First-principles data

r2SCAN+rVV10 run on Ba₂GaN (Pnma) finished: number of electrons in occupied 5p states per Ba atom = 5.9, centroid of the occupied Ba 5p PDOS (E_F = 0) = -13.68 eV, number of electrons in occupied 4s states per Ga atom = 1.5, centroid of the occupied Ga 4s PDOS (E_F = 0) = -5.48 eV, number of electrons in occupied 4p states per Ga atom = 2.2, centroid of the occupied Ga 4p PDOS (E_F = 0) = -1.47 eV
r2SCAN+U+rVV10 run on InVI2F (P4/mmm) finished: number of electrons in occupied 5p states per I atom = 5.3, I 5p-band center vs. VBM (occupied states) = -3.10 eV, number of electrons in occupied 2p states per F atom = 5.7, F 2p-band center vs. VBM (occupied states) = -5.32 eV
r²SCAN run on Ca₅PbS₆ (C2/m) finished: number of electrons in occupied 6s states per Pb atom = 2.0, Pb 6s-band center vs. VBM (occupied states) = -6.16 eV, number of electrons in occupied 6p states per Pb atom = 1.6, number of electrons in occupied 3p states per S atom = 5.3, S 3p-band center vs. VBM (occupied states) = -1.68 eV
r2SCAN+rVV10 run on Li2TlAlTe4 (I-4) finished: number of electrons in occupied 5p states per Te atom = 4.6, Te 5p-band center vs. VBM (occupied states) = -1.57 eV
r²SCAN run on Li₃Ca₂NbO₆ (C2/m) finished: number of electrons in occupied 4d states per Nb atom = 2.6, Nb 4d-band center vs. VBM (occupied states) = -3.13 eV, number of electrons in occupied 2p states per O atom = 5.2, O 2p-band center vs. VBM (occupied states) = -1.51 eV
r²SCAN run on Ba₂Mg₆ZnGa (R-3m) finished: number of electrons in occupied 5p states per Ba atom = 6.0, centroid of the occupied Ba 5p PDOS (E_F = 0) = -14.43 eV, number of electrons in occupied 3d states per Zn atom = 10, centroid of the occupied Zn 3d PDOS (E_F = 0) = -7.60 eV, number of electrons in occupied 4s states per Ga atom = 1.7, centroid of the occupied Ga 4s PDOS (E_F = 0) = -6.24 eV
r²SCAN run on NaPbAlF₆ (P-31c) finished: number of electrons in occupied 6s states per Pb atom = 1.9, Pb 6s-band center vs. VBM (occupied states) = -4.08 eV, number of electrons in occupied 6p states per Pb atom = 0.6, Pb 6p-band center vs. VBM (occupied states) = -3.35 eV, number of electrons in occupied 3p states per Al atom = 0.5, Al 3p-band center vs. VBM (occupied states) = -3.79 eV
r2SCAN+rVV10 run on C₁₄H₁₀ClNO₂ (Cc) finished: number of electrons in occupied 2p states per N atom = 3.7, N 2p-band center vs. VBM (occupied states) = -5.30 eV, number of electrons in occupied 3p states per Cl atom = 5.1, Cl 3p-band center vs. VBM (occupied states) = -3.39 eV
r2SCAN+U run on CsRb₂UO₄ (C2/m) finished: number of electrons in occupied 5f states per U atom = 2.6, U 5f-band center vs. VBM (occupied states) = -1.46 eV, number of electrons in occupied 2p states per O atom = 4.9, O 2p-band center vs. VBM (occupied states) = -2.67 eV
r2SCAN+rVV10 run on KNaY₂Cl₈ (P2/m) finished: number of electrons in occupied 3p states per K atom = 6.0, K 3p-band center vs. VBM (occupied states) = -10.63 eV, number of electrons in occupied 4d states per Y atom = 1.6, number of electrons in occupied 3p states per Cl atom = 5.5, Cl 3p-band center vs. VBM (occupied states) = -1.15 eV
r²SCAN run on ScWB₄ (P6/mmm) finished: number of electrons in occupied 3d states per Sc atom = 2.0, centroid of the occupied Sc 3d PDOS (E_F = 0) = -3.52 eV, number of electrons in occupied 5d states per W atom = 4.8, centroid of the occupied W 5d PDOS (E_F = 0) = -4.92 eV, number of electrons in occupied 2p states per B atom = 2.5, centroid of the occupied B 2p PDOS (E_F = 0) = -6.00 eV
r²SCAN run on AgRhSnS₄ (Imma) finished: number of electrons in occupied 5p states per Sn atom = 1.9, number of electrons in occupied 3p states per S atom = 4.6, S 3p-band center vs. VBM (occupied states) = -3.29 eV
r²SCAN run on La₃Ni₇Rh₂ (R-3m) finished: number of electrons in occupied 5d states per La atom = 2.5, centroid of the occupied La 5d PDOS (E_F = 0) = -2.83 eV, number of electrons in occupied 4f states per La atom = 0.3, centroid of the occupied La 4f PDOS (E_F = 0) = -1.86 eV, number of electrons in occupied 3d states per Ni atom = 8.8, centroid of the occupied Ni 3d PDOS (E_F = 0) = -1.87 eV
r²SCAN run on BaAu₄Sn₆ (P-6m2) finished: number of electrons in occupied 5p states per Ba atom = 6.0, centroid of the occupied Ba 5p PDOS (E_F = 0) = -14.34 eV, number of electrons in occupied 5d states per Au atom = 9.6, centroid of the occupied Au 5d PDOS (E_F = 0) = -5.07 eV, number of electrons in occupied 5s states per Sn atom = 1.7, centroid of the occupied Sn 5s PDOS (E_F = 0) = -7.00 eV
r2SCAN+U run on CsCuGaF6 (Imma) finished: number of electrons in occupied 4p states per Ga atom = 0.6, Ga 4p-band center vs. VBM (occupied states) = -4.55 eV, number of electrons in occupied 2p states per F atom = 5.7, F 2p-band center vs. VBM (occupied states) = -3.01 eV
r2SCAN+rVV10 run on Sb₂Po₂Se (R-3m) finished: number of electrons in occupied 5s states per Sb atom = 1.9, centroid of the occupied Sb 5s PDOS (E_F = 0) = -8.92 eV, number of electrons in occupied 5p states per Sb atom = 2.7, centroid of the occupied Sb 5p PDOS (E_F = 0) = -3.78 eV, number of electrons in occupied 6p states per Po atom = 4.1, centroid of the occupied Po 6p PDOS (E_F = 0) = -2.75 eV